Q: What does RPBE//r2SCAN+rVV10 give for the etch step (*P)2(*PF)InF → the surface without it + InF(g) (InF leaving; once the site has reacted with 1 F2) on bare InP(110) (1.47 nm² cell) (remark: not checked against measurements)?
A: The E_rxn to the isolated products is 1.49 eV.

Q: What does rev-vdW-DF2 give for the reaction Si3H8* → SiH3SiHSiH3* + H* on Si-terminated Mo3Si(110) precovered with 3.7 N(CH3)2 per nm² (slab cell with a surface area of 1.35 nm²) (remark: not checked against measurements; the layer rearranges into a higher form than its reference, and a lower one may exist; an adsorbate has partly split; the search may have missed a lower arrangement of the layer)?
A: The ΔE of reaction with adsorbates at infinite separation is -0.50 eV.

Task: estimate the r2SCAN+rVV10//rev-vdW-DF2 result for the reaction TiCpCl3* + SiH3* → TiCpCl2* + SiH3Cl* on Si-terminated C49-TiSi2(021) (axes a < c < b) (remark: this method puts whole depositions too far uphill; an adsorbed state has a lower form, perhaps behind a barrier; the surface itself rearranges).
Answer: ΔE of reaction with adsorbates at infinite separation -0.40 eV

Q: What does rev-vdW-DF2 give for CH3CHCHC(ads) → CH2CHCHC(ads) + H(ads) on hexagonal MoSi2(10-11) (Si termination) (remark: not checked against measurements)?
A: The ΔE of reaction with adsorbates at infinite separation is 0.04 eV.

Task: estimate the optB88-vdW//rev-vdW-DF2 result for loss of one I atom from adsorbed AlHI to the surface, forming AlH* and I*, on Al-terminated Ni2Al3(10-11) (remark: this method puts whole depositions too far uphill).
Answer: ΔE of reaction with adsorbates at infinite separation -0.49 eV

Task: estimate the RPBE//rev-vdW-DF2 result for the reaction SiF3I* → SiF2I* + F* on Si-terminated Mo5Si3(110) (remark: not checked against measurements).
Answer: ΔE of reaction with adsorbates at infinite separation -0.54 eV

Task: estimate the RPBE//r2SCAN+rVV10 result for the ligand transfer F* + BCl3 → Cl* + BFCl2, which hands Cl to a top Ga atom (originally bonded to 5 F) on fivefold site of GaF3(01-12) (2.01 nm² slab cell) (remark: not checked against measurements; the ligand ends on another atom).
Answer: ΔE (most strongly bound state found → separated products) 0.03 eV

Task: estimate the r2SCAN+rVV10 result for the reaction H2Se(g) → SeH* + H* (dissociative adsorption) at facing atoms of two dimer rows (bare Si and bare Si) on clean Si(001)-2x1 (in-plane supercell area 2.36 nm²) (remark: not checked against measurements; a state with two lone dangling bonds may have a lower, spin-polarized form).
Answer: reaction energy from separated reactants to product -2.54 eV

Q: What does rev-vdW-DF2 give for the decomposition of chemisorbed or physisorbed Ti(CH3)Cl to surface-bound Ti(CH3) and Cl on Si/Ti-terminated Ti5Si3(0001) (remark: this method puts whole depositions too far uphill; the program warned about an electronic state)?
A: The ΔE of reaction with adsorbates at infinite separation is -0.43 eV.

Q: What does r2SCAN+rVV10//rev-vdW-DF2 give for the reaction AlH2(iPr-amd)* → AlH(iPr-amd)* + H* on Al-terminated NiAl(100) (iPr-amd: N,N'-diisopropylacetamidinate) (remark: this method puts whole depositions too far uphill)?
A: The ΔE of reaction with adsorbates at infinite separation is -0.11 eV.

Task: estimate the r2SCAN on r2SCAN+rVV10 geometries result for the reaction Si-O + H2S → Si-SH + H-O of one molecule with one Si-O bond in P-doped amorphous SiO2 (PSG) with eight Si atoms for every P atom (simulation cell Si32P4O74) (one scissile bond of 1.62 Å selected for a low-lying transition state, with 4 O around the target Si and 2 Si around the leaving O, whose other bond is at 132° to it) (remark: the same calculation in r2SCAN+rVV10 missed its lab check on reaction energies; the glass is a bond-switching model).
Answer: ΔE_rxn (vs. free molecule + empty glass, negative = favourable) 0.74 eV

Task: estimate the RPBE//rev-vdW-DF2 result for the reaction Ru(C2H5)Cp(CO)2* + O* → Ru(cyclo[CCHCHCHCH])(C2H5)(CO)2* + OH* on Ru(10-11) (remark: this method puts whole depositions too far uphill; a ligand is bound by another atom than usual; an adsorbate's ring lies on the surface, and has nearly left its metal).
Answer: ΔE of reaction with adsorbates at infinite separation -0.81 eV

Task: estimate the rev-vdW-DF2 result for the reaction Ni(dmap)2* → Ni(dmap)* + dmap* on Ni/Si-terminated NiSi(111) precovered with 13.0 Si per nm² (1.54 nm² cell, dmap: 1-dimethylamino-2-propoxide) (remark: this method puts whole depositions too far uphill; the surface itself rearranges; the search may have missed a lower arrangement of the layer).
Answer: ΔE of reaction with adsorbates at infinite separation -3.52 eV

Q: What does rev-vdW-DF2//r2SCAN+rVV10 give for the reaction Cl* + H* → HCl (ligand's removal by adsorbed hydrogen; following HCl → Cl* + H*) on Cu(111) clean surface (in-plane supercell area 0.88 nm²) (remark: not checked against measurements)?
A: The reaction energy ΔE_r to the isolated products is 1.23 eV, the energy of reaction to the adsorbed products (desorption not included) is 1.06 eV and the desorption energy of the volatile product is 0.17 eV.

Task: estimate the r2SCAN+rVV10 result for the reaction La-O + HBr → La-Br + H-O of one molecule with one La-O bond in LaAlO3 glass (mean of representative bonds, n = 3) (remark: this method missed its lab check on reaction energies; a learned potential made the glass; the search is unsure in glasses with a metal; at some sites the attacked bond doesn't fully break; at some sites it includes a lasting rearrangement of the glass).
Answer: ΔE_rxn (vs. free molecule + empty glass, negative = favourable) 0.49 eV

Task: estimate the RPBE//r2SCAN+rVV10 result for the reaction CH3(g) + H* → CH4(g) (abstraction by a radical) at a surface Ge atom on H-covered Ge(111) (1.25 nm² cell) (remark: not checked against measurements; its electronic state is in doubt).
Answer: energy of the adsorbed products relative to the separated reactants, before desorption -1.65 eV and desorption energy of the volatile product -0.06 eV

Task: estimate the RPBE//rev-vdW-DF2 result for the reaction HCHO* → HCO* + H* on Mo(110) precovered with 12.5 CO per nm² (1.12 nm² cell) (remark: not checked against measurements).
Answer: ΔE of reaction with adsorbates at infinite separation -0.15 eV

Q: What does r2SCAN+rVV10//rev-vdW-DF2 give for the reaction Al(CH3CH(CH2)CH3)2* + RuF5* → Al(CH3CH(CH2)CH3)2F* + RuF4* on Al-terminated RuAl(100) (remark: this method puts whole depositions too far uphill)?
A: The ΔE of reaction with adsorbates at infinite separation is -2.79 eV.

Task: estimate the r2SCAN+rVV10//rev-vdW-DF2 result for the reaction TiCl* → Ti* + Cl* on Al-terminated Al3Ti(110) precovered with 5.7 Al(CH3) per nm² (1.4 nm² cell) (remark: this method puts whole depositions too far uphill; the layer rearranges into a lower form than its reference; an adsorbed state may be short-lived; the layer has a lower arrangement that the search missed; the search may have missed a lower arrangement of the layer).
Answer: ΔE of reaction with adsorbates at infinite separation 0.37 eV

Task: estimate the rev-vdW-DF2//r2SCAN+rVV10 result for the reaction O-H* + InCp → O-In* + CpH (first ligand exchange) on amorphous InGaZnO4 with 6.9 OH per nm² (1.16 nm² cell) (remark: not checked against measurements; one patch of a glass that a learned potential made).
Answer: reaction energy from separated reactants to separated products -0.29 eV, reaction energy ΔE_r before product desorption, referenced to the separated reactants -0.73 eV and energy of desorption of the volatile reaction product 0.44 eV

Q: What does rev-vdW-DF2 give for CHCHCHCHCHCH* → CHCHCHCCHCH* + H* on Rh(100) (remark: not checked against measurements)?
A: The ΔE of reaction with adsorbates at infinite separation is -0.03 eV.

Task: estimate the r2SCAN+rVV10//rev-vdW-DF2 result for the reaction Al(CH3CH(CH2)CH3)2(Me-amd)* → Al(CH3CH(CH2)CH3)2* + Me-amd* on Al/Cu-terminated η2-CuAl(001) (axes b < c < a) (Me-amd: N,N'-dimethylacetamidinate) (remark: this method puts whole depositions too far uphill).
Answer: ΔE of reaction with adsorbates at infinite separation -0.35 eV

Q: What does r2SCAN+rVV10 give for the etch step (*GeH)(*Si)2SiH + H(g) → (*Si)2SiH2 + *GeH• (H• breaking the Si-Ge dimer bond, from the Si side) on Si0.5Ge0.5(100)(2×1) with two H per dimer (one on each atom) (at a site with one Si that starts bonded to H at 1.49, Si at 2.35, Si at 2.36 and Ge at 2.46 Å, whose 2.46 Å bond breaks, 1.22 nm² cell) (remark: not checked against measurements; one random arrangement of the alloy)?
A: The product energy relative to the separated reactants is -1.49 eV.

Task: estimate the RPBE//rev-vdW-DF2 result for the reaction Ir(EtCp)(cod)* + O* → Ir(EtCp)* + cyclo[CH(O)CH2CH2CHCHCH2CH2CH]* on Ir(211) (cod: 1,5-cyclooctadiene) (remark: this method puts whole depositions too far uphill; an adsorbate's ring lies on the surface, and has nearly left its metal).
Answer: ΔE of reaction with adsorbates at infinite separation -1.31 eV